Relaxed structures from a DFT study of N on P's site at the In core of the 90° Shockley partial in InP (F-43m)

They can include metastable forms and reference structures, such as a clean host or a free molecule. Learned potentials proposed many of the starting structures, and made any amorphous part.

The defect in the dipole's cell (In288NP287, charge +2), relaxed in r2SCAN:
576
Lattice="20.4103 -20.5032 0.021 22.9027 20.5032 -0.0398 0 0 16.707" pbc="T T T"
In 23.606 -16.656 0.017
P 23.507 -14.1 0.009
In 25.889 -13.208 0.009
P 11.414 -10.664 0.025
In 13.834 -9.786 0.012
P 28.304 -7.261 0.002
P 13.882 -7.204 0.003
In 8.948 -6.376 0.013
In 30.705 -6.428 0.022
P 30.785 -3.863 0.008
P 37.7 -3.928 -0.001
P 8.852 -3.82 0.016
In 3.965 -2.988 0.011
In 1.107 0.425 0.003
P 36.879 2.936 -0.007
P 22.058 2.985 -0.012
P 14.97 3.076 0.006
In 17.351 3.889 0.002
In 24.48 3.865 -0.015
P 17.43 6.429 0.007
P 24.591 6.418 -0.007
P 31.878 6.362 0.039
In 12.643 7.256 -0.016
In 19.824 7.278 -0.004
In 27.014 7.264 -0.001
In 34.303 7.252 -0.005
P 12.647 9.792 -0.01
P 19.838 9.827 0.003
P 27.05 9.825 -0.006
In 15.042 10.63 0.034
In 22.235 10.691 -0.009
In 29.469 10.68 0.007
P 22.184 13.248 -0.015
P 29.44 13.243 -0.014
In 17.397 14.028 -0.004
In 24.589 14.101 -0.02
In 19.647 17.495 -0.031
P 3.534 -0.449 0.066
In 8.165 0.393 0.054
In 31.861 3.781 0.111
P 15.009 13.176 0.089
In 14.503 0.568 0.238
In 33.19 -3.085 0.288
P 33.937 -0.614 0.902
P 36.011 -0.627 1.743
In 12.088 0.489 1.721
P 12.766 -3.63 1.938
In 15.309 -2.955 2.027
P 30.042 -0.495 2.002
P 22.945 -0.432 2.041
In 25.387 0.448 1.982
In 40.863 0.447 2.046
In 6.754 3.879 2.049
In 9.054 7.287 2.034
P 17.626 -17.508 2.093
In 20.036 -16.651 2.101
P 19.912 -14.097 2.096
P 27.082 -14.077 2.081
In 15.026 -13.266 2.1
In 22.316 -13.242 2.097
P 15.033 -10.682 2.097
P 22.286 -10.685 2.089
P 29.447 -10.678 2.08
In 31.855 -9.891 2.088
In 10.216 -9.751 2.117
In 17.465 -9.837 2.092
In 24.684 -9.822 2.091
P 31.846 -7.356 2.093
P 17.524 -7.269 2.089
P 24.721 -7.267 2.084
P 10.239 -7.156 2.101
In 19.951 -6.418 2.085
In 27.12 -6.419 2.086
In 12.662 -6.241 2.06
P 20.105 -3.856 2.083
P 27.226 -3.861 2.073
P 5.231 -3.822 2.107
In 36.519 -3.14 2.103
In 22.53 -2.975 2.074
In 29.624 -3.038 2.091
P 15.872 -0.468 2.138
In 4.752 0.434 2.137
In 18.247 0.419 2.112
P 4.388 2.978 2.08
P 11.415 2.978 2.079
P 18.494 2.969 2.08
P 25.699 2.995 2.061
In 35.543 3.72 2.08
In 28.158 3.829 2.072
In 13.756 3.94 2.061
In 20.89 3.853 2.08
P 35.504 6.319 2.07
P 20.997 6.406 2.084
P 28.239 6.397 2.081
P 13.831 6.468 2.085
In 30.674 7.246 2.132
In 16.236 7.263 2.091
In 23.401 7.281 2.083
P 16.244 9.804 2.115
P 23.435 9.838 2.082
P 30.709 9.83 2.096
In 18.636 10.663 2.092
In 25.847 10.697 2.082
P 18.589 13.214 2.094
P 25.815 13.258 2.072
In 20.976 14.087 2.077
In 28.231 14.122 2.079
P 20.845 16.643 2.059
In 23.233 17.511 2.052
P 22.866 20.06 2.062
In 34.228 -6.536 2.223
In 7.655 -2.935 2.153
P 7.197 -0.402 2.246
P 33.029 2.886 2.25
P 34.17 -3.999 2.411
In 32.348 0.417 2.647
N 12.369 -0.383 3.841
In 11.784 -2.547 4.044
In 28.823 0.43 4.038
In 37.092 0.428 3.994
P 13.864 -7.165 4.15
P 26.433 -0.436 4.129
P 39.576 -0.436 4.062
In 14.448 0.329 4.091
P 14.884 2.904 4.103
In 17.275 3.807 4.142
In 39.29 3.839 4.134
In 10.265 3.985 4.124
P 10.252 6.507 4.131
P 24.453 16.651 4.144
In 19.646 17.527 4.135
P 21.234 -17.523 4.188
In 23.628 -16.659 4.193
P 16.274 -14.102 4.182
P 23.507 -14.107 4.186
In 18.696 -13.252 4.183
In 25.898 -13.251 4.179
P 11.419 -10.671 4.194
P 18.678 -10.691 4.178
P 25.855 -10.701 4.178
In 28.249 -9.869 4.173
In 13.829 -9.76 4.172
In 21.091 -9.836 4.178
P 21.142 -7.276 4.173
P 28.25 -7.329 4.175
In 30.662 -6.59 4.188
In 16.324 -6.388 4.172
In 23.547 -6.407 4.171
In 9.062 -6.174 4.182
P 30.642 -4.068 4.165
P 37.711 -3.902 4.204
P 16.444 -3.826 4.17
P 23.688 -3.849 4.163
P 9.163 -3.547 4.175
In 3.955 -2.993 4.187
In 18.91 -2.998 4.168
In 26.093 -2.984 4.16
P 19.391 -0.465 4.192
P 3.583 -0.445 4.217
In 1.163 0.432 4.173
In 21.815 0.439 4.162
P 22.074 2.99 4.164
P 29.349 2.95 4.183
P 36.85 2.972 4.15
P 7.902 3.083 4.158
In 24.499 3.863 4.154
P 17.392 6.366 4.172
P 24.613 6.425 4.164
P 31.875 6.357 4.243
In 19.791 7.243 4.166
In 34.306 7.24 4.164
In 12.649 7.312 4.162
In 27.035 7.291 4.165
P 12.642 9.842 4.174
P 19.824 9.798 4.175
P 27.089 9.862 4.164
In 15.054 10.622 4.209
In 22.222 10.676 4.169
In 29.512 10.755 4.173
P 22.18 13.234 4.163
P 29.54 13.344 4.155
In 17.4 14.047 4.188
In 24.583 14.094 4.157
In 8.359 0.563 4.318
In 31.846 3.775 4.333
P 15.031 13.158 4.265
In 32.928 -3.122 4.489
P 32.249 -0.633 5.127
In 11.01 0.554 5.29
P 30.168 -0.631 5.948
P 36.125 -0.501 6.137
P 11.434 2.982 6.142
In 13.772 3.896 6.133
In 12.657 -6.245 6.229
P 12.731 -3.626 6.224
In 29.585 -3.126 6.239
In 7.668 -2.931 6.224
P 15.659 -0.451 6.216
In 18.156 0.43 6.216
In 40.831 0.435 6.153
In 25.348 0.461 6.249
P 18.448 2.974 6.245
In 20.873 3.845 6.243
In 28.122 3.86 6.244
P 13.832 6.43 6.232
In 9.06 7.293 6.233
In 23.398 7.271 6.249
P 25.82 13.253 6.241
In 20.979 14.095 6.248
In 28.236 14.118 6.235
P 20.845 16.654 6.226
In 23.234 17.522 6.229
P 22.868 20.072 6.206
P 17.606 -17.516 6.265
In 20.025 -16.663 6.273
P 19.903 -14.106 6.274
P 27.088 -14.071 6.279
In 22.31 -13.253 6.275
In 15.068 -13.219 6.27
P 22.278 -10.695 6.27
P 29.451 -10.671 6.268
P 15.049 -10.648 6.254
In 31.855 -9.871 6.292
In 10.217 -9.75 6.277
In 17.48 -9.823 6.264
In 24.677 -9.833 6.264
P 17.532 -7.261 6.255
P 24.709 -7.279 6.263
P 31.848 -7.334 6.3
P 10.236 -7.152 6.266
In 27.11 -6.45 6.266
In 19.958 -6.417 6.262
P 20.109 -3.857 6.253
P 27.191 -3.897 6.26
P 5.244 -3.827 6.259
In 15.254 -3.001 6.293
In 22.534 -2.981 6.255
In 36.511 -3.048 6.276
P 7.14 -0.418 6.341
P 22.934 -0.439 6.267
In 4.724 0.437 6.316
P 4.4 2.983 6.263
P 25.678 3.005 6.253
In 35.637 3.846 6.279
In 6.765 3.886 6.261
P 20.987 6.4 6.254
P 28.229 6.421 6.262
P 35.554 6.408 6.254
In 16.231 7.254 6.254
In 30.661 7.275 6.306
P 16.243 9.796 6.295
P 23.435 9.831 6.254
P 30.703 9.853 6.268
In 18.638 10.65 6.262
In 25.849 10.691 6.25
P 18.599 13.2 6.266
In 34.24 -6.526 6.368
P 33.216 2.942 6.431
P 34.194 -3.984 6.485
In 33.844 0.465 6.821
P 10.963 -0.315 8.033
In 29.122 0.437 8.191
In 37.365 0.404 8.17
In 10.287 3.891 8.229
In 13.833 -9.784 8.341
P 13.876 -7.199 8.302
In 16.33 -6.418 8.347
P 23.695 -3.842 8.347
In 18.934 -2.999 8.343
In 26.103 -2.963 8.343
In 11.321 -2.862 8.284
P 19.292 -0.45 8.323
P 39.753 -0.453 8.282
P 26.63 -0.433 8.262
In 21.726 0.439 8.324
In 15 0.668 8.334
P 36.879 2.937 8.346
P 7.946 2.982 8.333
P 22.046 2.985 8.336
P 29.382 2.978 8.31
P 14.888 3.146 8.318
In 17.345 3.895 8.338
In 24.474 3.867 8.336
In 39.293 3.854 8.326
P 10.263 6.431 8.3
P 24.59 6.422 8.344
In 12.654 7.255 8.325
In 19.818 7.273 8.345
In 34.302 7.255 8.344
P 12.652 9.79 8.342
P 27.057 9.836 8.345
In 22.235 10.691 8.342
P 22.191 13.25 8.337
P 29.462 13.269 8.335
In 17.397 14.027 8.349
In 24.598 14.107 8.329
P 24.479 16.665 8.312
In 19.646 17.494 8.322
P 21.235 -17.523 8.36
In 23.629 -16.659 8.37
P 16.278 -14.089 8.362
P 23.514 -14.102 8.362
In 18.7 -13.242 8.364
In 25.894 -13.206 8.352
P 11.413 -10.66 8.37
P 18.675 -10.68 8.359
P 25.876 -10.658 8.353
In 21.09 -9.83 8.358
In 28.275 -9.815 8.353
P 21.141 -7.269 8.355
P 28.305 -7.263 8.356
In 23.551 -6.405 8.354
In 30.705 -6.429 8.377
In 8.973 -6.34 8.362
P 16.486 -3.854 8.351
P 30.785 -3.864 8.362
P 37.699 -3.929 8.352
P 8.902 -3.77 8.353
In 3.991 -2.978 8.355
P 3.598 -0.435 8.415
In 1.151 0.428 8.353
In 8.402 0.441 8.366
P 17.411 6.43 8.352
P 31.878 6.364 8.39
In 27.015 7.272 8.351
P 19.835 9.823 8.355
In 15.045 10.63 8.384
In 29.478 10.699 8.359
P 15.01 13.175 8.441
In 31.862 3.783 8.464
In 33.189 -3.086 8.642
P 33.935 -0.614 9.256
P 36.009 -0.628 10.096
P 12.726 -3.752 10.303
In 25.364 0.445 10.339
In 11.519 0.625 10.294
P 17.63 -17.505 10.443
In 20.043 -16.651 10.449
P 19.915 -14.097 10.448
P 27.088 -14.064 10.428
In 15.024 -13.262 10.449
In 22.32 -13.245 10.449
P 15.027 -10.676 10.438
P 22.288 -10.688 10.443
P 29.454 -10.686 10.431
In 31.86 -9.896 10.443
In 17.46 -9.833 10.448
In 24.686 -9.827 10.444
P 31.849 -7.361 10.446
P 17.514 -7.262 10.449
P 24.724 -7.272 10.439
In 19.944 -6.414 10.441
In 27.123 -6.425 10.442
In 12.661 -6.338 10.387
P 27.229 -3.867 10.428
P 20.096 -3.849 10.443
In 15.228 -3 10.4
In 22.524 -2.976 10.429
In 29.625 -3.04 10.446
P 15.724 -0.45 10.447
P 30.044 -0.498 10.358
P 22.91 -0.431 10.402
In 18.192 0.431 10.433
In 40.866 0.45 10.389
P 4.412 2.972 10.43
P 18.459 2.979 10.427
P 25.688 2.99 10.412
P 11.363 3.122 10.416
In 35.543 3.721 10.432
In 28.15 3.822 10.423
In 6.766 3.899 10.405
In 20.876 3.852 10.425
P 35.503 6.32 10.42
P 20.988 6.406 10.436
P 28.232 6.39 10.433
P 13.825 6.456 10.437
In 9.064 7.279 10.385
In 23.396 7.28 10.434
P 23.434 9.839 10.433
P 30.698 9.817 10.447
In 18.635 10.66 10.445
In 25.847 10.701 10.432
P 18.59 13.212 10.446
P 25.822 13.264 10.423
In 20.977 14.086 10.427
In 28.239 14.132 10.426
P 20.85 16.642 10.409
In 23.239 17.511 10.398
P 22.869 20.059 10.391
In 10.206 -9.776 10.466
P 10.221 -7.186 10.453
P 5.248 -3.806 10.458
In 36.519 -3.141 10.455
In 7.669 -2.909 10.476
In 4.864 0.435 10.473
In 13.768 3.929 10.474
In 30.668 7.235 10.483
In 16.234 7.261 10.451
P 16.241 9.802 10.468
In 34.229 -6.538 10.576
P 7.364 -0.352 10.571
P 33.029 2.885 10.602
P 34.17 -4.001 10.764
In 32.349 0.416 11.002
In 37.094 0.429 12.345
P 12.315 -0.492 12.4
P 39.578 -0.436 12.406
In 28.818 0.426 12.388
P 21.237 -17.523 12.535
In 23.634 -16.663 12.54
P 16.27 -14.097 12.534
P 23.511 -14.111 12.536
In 18.695 -13.252 12.533
In 25.902 -13.251 12.535
P 11.415 -10.684 12.546
P 18.675 -10.691 12.53
P 25.858 -10.703 12.531
In 28.255 -9.881 12.528
In 13.83 -9.78 12.528
In 21.089 -9.837 12.53
P 21.139 -7.276 12.524
P 28.254 -7.339 12.529
P 13.856 -7.192 12.511
In 30.664 -6.594 12.541
In 16.304 -6.376 12.529
In 23.546 -6.41 12.524
In 9.018 -6.271 12.549
P 30.643 -4.071 12.519
P 23.687 -3.853 12.515
P 16.415 -3.799 12.53
In 3.951 -2.988 12.534
In 11.594 -2.986 12.47
In 18.89 -2.983 12.521
In 26.093 -2.989 12.512
P 3.586 -0.441 12.507
P 26.427 -0.44 12.477
In 1.165 0.432 12.494
In 21.736 0.435 12.507
P 29.345 2.945 12.534
P 14.922 2.995 12.519
P 22.052 2.983 12.51
P 36.85 2.973 12.501
P 7.865 3.093 12.526
In 39.29 3.843 12.483
In 17.323 3.852 12.531
In 24.482 3.853 12.502
P 17.402 6.399 12.537
P 24.6 6.414 12.515
P 10.248 6.514 12.497
In 34.303 7.23 12.516
In 12.652 7.296 12.533
In 19.803 7.257 12.527
In 27.023 7.275 12.517
P 12.645 9.829 12.529
P 19.828 9.809 12.53
P 27.071 9.843 12.517
In 22.225 10.681 12.523
In 29.493 10.72 12.528
P 22.181 13.237 12.515
P 29.499 13.302 12.512
In 17.4 14.046 12.54
In 24.583 14.095 12.508
P 24.451 16.652 12.493
In 19.647 17.527 12.485
P 37.712 -3.902 12.556
P 9.04 -3.661 12.554
P 19.274 -0.437 12.556
In 14.681 0.459 12.601
In 10.217 3.995 12.558
P 31.871 6.349 12.595
In 15.054 10.619 12.566
P 15.032 13.155 12.618
In 31.843 3.769 12.685
In 32.929 -3.124 12.843
In 8.373 0.585 12.784
P 32.249 -0.634 13.481
In 10.825 0.597 14.171
P 30.167 -0.632 14.298
P 36.13 -0.5 14.49
In 40.832 0.434 14.497
P 22.869 20.074 14.537
P 17.603 -17.517 14.614
In 20.022 -16.665 14.62
P 19.903 -14.107 14.623
P 27.08 -14.068 14.641
In 22.31 -13.255 14.623
In 15.067 -13.219 14.627
P 22.279 -10.697 14.62
P 29.452 -10.681 14.628
P 15.045 -10.647 14.621
In 31.854 -9.876 14.645
In 10.21 -9.783 14.635
In 17.476 -9.821 14.614
In 24.677 -9.836 14.617
P 17.527 -7.258 14.601
P 24.71 -7.282 14.615
P 10.225 -7.195 14.632
In 27.111 -6.453 14.616
In 19.953 -6.411 14.609
In 12.663 -6.328 14.628
P 5.197 -3.856 14.618
P 20.103 -3.852 14.594
P 27.192 -3.899 14.611
P 12.731 -3.74 14.642
In 29.585 -3.127 14.591
In 22.528 -2.98 14.601
In 36.513 -3.049 14.628
In 7.602 -2.946 14.628
In 15.231 -2.934 14.648
P 22.906 -0.436 14.595
In 25.327 0.458 14.588
P 4.375 2.978 14.623
P 11.427 3.05 14.569
P 18.467 2.97 14.617
P 25.668 3 14.6
In 20.879 3.841 14.606
In 35.637 3.844 14.633
In 6.738 3.89 14.638
In 13.807 3.885 14.624
In 28.114 3.851 14.594
P 13.833 6.427 14.604
P 20.989 6.398 14.611
P 28.221 6.41 14.614
P 35.552 6.406 14.609
In 9.059 7.28 14.613
In 16.23 7.256 14.633
In 23.397 7.266 14.605
P 23.428 9.824 14.608
P 30.694 9.832 14.623
In 18.638 10.653 14.62
In 25.841 10.678 14.606
P 18.598 13.202 14.619
P 25.8 13.237 14.597
In 20.978 14.096 14.601
In 28.213 14.093 14.597
P 20.842 16.655 14.578
In 23.231 17.522 14.579
P 31.849 -7.338 14.653
In 34.24 -6.527 14.721
P 6.995 -0.453 14.678
In 4.624 0.423 14.655
In 18.087 0.431 14.667
In 30.655 7.259 14.659
P 16.243 9.799 14.653
P 34.195 -3.984 14.838
P 15.619 -0.39 14.788
P 33.215 2.94 14.784
In 33.847 0.464 15.174
P 10.582 -0.424 16.543
In 29.119 0.437 16.539
In 37.37 0.403 16.524
In 11.257 -2.902 16.615
P 39.762 -0.451 16.635
P 26.626 -0.431 16.599
P 21.215 -17.525 16.715
P 16.278 -14.091 16.717
In 18.7 -13.244 16.714
P 18.675 -10.681 16.707
P 25.874 -10.659 16.709
In 21.09 -9.83 16.707
In 28.273 -9.812 16.707
P 21.14 -7.268 16.701
In 16.334 -6.413 16.698
In 23.549 -6.403 16.702
P 16.497 -3.858 16.672
P 23.694 -3.84 16.693
In 18.937 -2.996 16.692
In 26.102 -2.962 16.691
P 19.33 -0.457 16.697
In 21.743 0.439 16.679
P 7.923 2.965 16.691
P 29.381 2.978 16.662
In 10.285 3.856 16.69
In 39.294 3.852 16.68
P 10.255 6.409 16.682
P 24.458 16.657 16.67
